Crystal & Space group & Case & Method & Remark & Result \\
\hline
Ba$_2$PbSnO$_6$ & P4/mmm & -2.25% biaxial strain in the (001) plane, other dimensions held & PET-MAD-S 1.6 (machine-learned potential) & - & total energy per atom referenced to zero strain 17.14 meV/atom; mean in-plane stress (negative in compression) -8.604 GPa \\
V2TaNbO8 & Immm & +1.6% uniaxial strain along [001] & SevenNet-0 (machine-learned potential) & - & total energy per atom referenced to zero strain 1.071 meV/atom; uniaxial stress (tension positive) 2.029 GPa \\
CdI$_2$ & - & nanosheet, +1.5% biaxial strain in its plane & SevenNet-0 (machine-learned potential) & - & total energy per atom referenced to zero strain 2.143 meV/atom; average in-plane stress σ$_{2D}$ (+ tensile, − compressive) 0.407 N/m \\
TaNb$_5$N$_6$ & C2/m & -2% biaxial strain in the (001) plane & GGA-PBEsol & doubtful & total energy per atom referenced to zero strain 19.86 meV/atom \\
MgZn$_5$O$_6$ & R3 & -2% biaxial strain in the (0001) plane & rigid-ion Morse (force field) & - & total energy per atom referenced to zero strain 5.619 meV/atom; mean in-plane stress (negative in compression) -3.975 GPa \\
HfTiSe2Te2 & - & sheet, +0.5% uniaxial strain along a shortest lattice vector & GGA-PBE & - & total energy per atom referenced to zero strain 0.002 meV/atom; σ$_{2D}$ (uniaxial, tensile positive) 0.220 N/m \\
ordered MnZr$_{0.5}$Ti$_{0.5}$O$_3$ & R3 & -1.5% biaxial strain in the (0001) plane & SevenNet-0 (machine-learned potential) & - & total energy per atom referenced to zero strain 4.664 meV/atom; mean in-plane stress (negative in compression) -4.169 GPa \\
Sr$_2$ZnN$_2$ & I4/mmm & +2% biaxial strain in the (001) plane, other dimensions held & PET-MAD-S 1.6 (machine-learned potential) & - & total energy per atom referenced to zero strain 6.918 meV/atom; mean in-plane stress (negative in compression) 2.767 GPa \\
InGa$_4$AlN$_6$ & P3m1 & -1% uniaxial strain along [0001] & GFN1-xTB (tight binding) & - & total energy per atom referenced to zero strain 0.684 meV/atom; uniaxial stress (tension positive) -1.647 GPa \\
ordered Ge$_{2.5}$Si$_{0.5}$N$_4$ & I-4 & +1% biaxial strain in the (001) plane & PET-OMAD-S (machine-learned potential) & - & total energy per atom referenced to zero strain 1.714 meV/atom; mean in-plane stress (negative in compression) 2.512 GPa \\
zinc-blende CdSe & - & -0.75% biaxial strain in the (111) plane & PBE+D3(BJ) & - & total energy per atom referenced to zero strain 0.822 meV/atom; mean in-plane stress (negative in compression) -0.591 GPa \\
NaCrSe$_2$ & R-3m & +3% biaxial strain in the (0001) plane, other dimensions held & MACE-MPA-0 (machine-learned potential) & - & total energy per atom referenced to zero strain 14.52 meV/atom; mean in-plane stress (negative in compression) 3.421 GPa \\
ordered LiTa$_{0.5}$Nb$_{0.5}$O$_3$ & R3 & +2.25% biaxial strain in the (0001) plane & PET-OMat-S (machine-learned potential) & - & total energy per atom referenced to zero strain 6.883 meV/atom; mean in-plane stress (negative in compression) 4.237 GPa \\
CoCuSi$_4$ & R-3m & +4.5% biaxial strain in the (0001) plane, other dimensions held & PET-MAD-S 1.6 (machine-learned potential) & - & total energy per atom referenced to zero strain 51.50 meV/atom; mean in-plane stress (negative in compression) 12.61 GPa \\
GaAl$_2$N$_3$ & P3m1 & +1% biaxial strain in the (0001) plane, other dimensions held & PET-MAD-S 1.6 (machine-learned potential) & - & total energy per atom referenced to zero strain 3.204 meV/atom; mean in-plane stress (negative in compression) 4.682 GPa \\
Ga2Al2P3As & Amm2 & -2.4% uniaxial strain along [010] & DFT-LDA & - & total energy per atom referenced to zero strain 5.062 meV/atom; uniaxial stress (tension positive) -3.341 GPa \\